| compound | space group | system | theory | remark | result |
|---|---|---|---|---|---|
| Ca-Zn-In compound Ca2Zn7In | P-4m2 | point defect Ni(Zn) (site 3 of 5), x_Ni = 3.57% | DFT-r2SCAN | - | density of states within about 0.4 eV of the Fermi energy 0.450 states/eV per atom |
| NbMoS2Se2 | Pm | point defect V(S)^0 (site 3 of 4), 24 atoms/cell | DFT-HSE06 | - | density of states within about 0.4 eV of the Fermi energy 0.320 states/eV per atom |
| Cr-Mn-Pt compound CrMn2Pt | P4/mmm | point defect Cu(Mn), x_Cu = 25% | DFT-PBEsol | doubtful | density of states within about 0.4 eV of the Fermi energy 0.716 states/eV per atom; spin polarization P close to the Fermi level -46.65 %; total spin moment per cell 2.993 μ_B; largest single-site spin moment (m_max) 2.853 μ_B |
| scandium palladium oxide (Sc3PdO) | I4/mcm | (100) surface plane, 12.1 Å slab | HISS | - | workfunction 2.97 eV |
| Sr-Ca-Zn compound Sr4CaZn | P4/mmm | (110) surface plane, 11.1 Å slab | DFT-r2SCAN | doubtful | density of states within about 0.2 eV of the Fermi energy 1.120 states/eV per atom |
| strontium platinum arsenide (SrPtAs) | P-6m2 | (11-20) surface plane, 10.6 Å slab | r2SCAN+SOC | - | density of states within about 0.2 eV of the Fermi energy 0.477 states/eV per atom |
| iron boride (FeB4) | P63/mmc | point defect Ga(B) (7-fold site), substituted fraction x = 1/32 | DFT-PBEsol | doubtful | total spin moment per cell 3.928 μ_B; largest single-site spin moment (m_max) 0.981 μ_B |
| ordered Hf0.5Ti0.5Se2 | Pc | - | DFT-HSE06 | - | formation energy from the elements -1.17 eV per atom |
| double perovskite Ca3TeO6 | - | point defect Cd(Ca) (6-fold site), substituted fraction x = 1/12 | DFT-HSE06 | - | calculated largest energy gap near the Fermi level 4.930 eV; calculated HOMO-LUMO gap 4.930 eV |
| Cu2CdSnTe4 | I-42m | Zr substituting for Cd, 1 in 4 | PET-OMat-S+D3(BJ) (machine-learned potential) | - | ΔE_sub 0.10 eV |
| Ta-Al compound Ta5Al3 | Fmmm | point defect Hf(Ta) (14-fold site), substituted fraction x = 1/20 | DFT-r2SCAN | - | ΔE_sub 0.25 eV |
| Ni5Ga4Al | P4/mmm | (101) surface, 8.5 Å film | DFT (LDA) | - | density of states within about 0.2 eV of the Fermi energy 0.602 states/eV per atom |
| La-Ru-Ir compound La4RuIr | Cmmm | (100) surface plane, 9.4 Å slab | DFT-HSE06 | - | calculated VBM–CBM gap 0.00 eV |
| SrGeSe3 | C2/m | - | DFT-r2SCAN | - | hole effective mass (harmonic mean over directions) 0.791 m₀ |
| yttrium indium titanium sulfide (Y3In3TiS8) | R-3m | - | DFT-HSE06 | - | calculated largest energy gap near the Fermi level 0.459 eV; calculated HOMO-LUMO gap 0.459 eV |
| CuAgCdGeSTe3 | P1 | - | DFT-PBEsol | - | ΔH_mix relative to Cu2CdGeSTe3 (Cm) and Ag2CdGeSTe3 (Cm) -1.357 meV atom⁻¹ |
| Cr4CoGaS8 | F-43m | - | HSE12s | - | largest single-site spin moment (m_max) 3.226 μ_B |
| potassium lithium indium arsenide (K2LiInAs2) | Cmce | (110) surface plane, 9.9 Å slab | DFT-HSE06 | - | E_vac − E_VBM 3.84 eV |
| Co-Ni compound CoNi4 | I4/m | (110) surface plane, 7.8 Å slab | DFT-HSE06 | - | workfunction 4.13 eV |
| indium gallium aluminum antimonide (In2GaAl3Sb6) | Pmm2 | point defect Zn(Al) (site 1 of 2), substituted fraction x = 1/6 | SevenNet-0 (machine-learned potential) | - | ΔE_sub 0.06 eV |
| Ir3Zn | I4/mmm | (100) surface, 3.8 Å film | vdW-DF | - | density of states within about 0.2 eV of the Fermi energy 0.916 states/eV per atom |
| Ag2HgSnTe4 | I-42m | - | N12-SX | - | calculated largest energy gap near the Fermi level 0.304 eV; calculated HOMO-LUMO gap 0.304 eV |
| Mg-Rh-Pd-Zn compound MgRhPdZn | F-43m | point defect Ca(Mg), substituted fraction x = 1/8 | DFT-r2SCAN | doubtful | ΔE_sub 0.93 eV |
| InAl5N4As2 | R3 | Zn substituting for Al (site 2 of 3), 1 in 10 | DFT-r2SCAN | doubtful | total spin moment per cell 0.250 μ_B; largest single-site spin moment (m_max) 0.055 μ_B |